Calculated properties

Lu3As2Se (space group Immm), (103) surface; r²SCAN; work function 2.97 eV
Sr2Mg2Sb3 (space group C2/m); r²SCAN+rVV10; formation energy -0.98 eV per atom
GeSi7C8 (space group Pmm2); r²SCAN; energy above competing phases 51 meV/atom
BaPbS3 (space group Pnma); HSE; calculated least direct gap 0.81 eV